Calculated properties

Calculations on a (011)-oriented surface of strontium rhodium oxide SrRh2O4 [Pmmn] (terminated by half a plane of O over Sr, 2 O and 4 Rh, from the bulk band edges) with HSE06 yield an electron affinity of 1.83 eV.